Calculated properties

compound	system	theory	remark	electron affinity at the fixed neutral geometry [eV]	adiabatic EA [eV]	VDE (anion) [eV]
gaseous WCl5(py)	name: pentachloro(pyridine)tungsten	ωB97M-V//ωB97X-D3(BJ)	not checked against measurements	3.01	3.33	3.52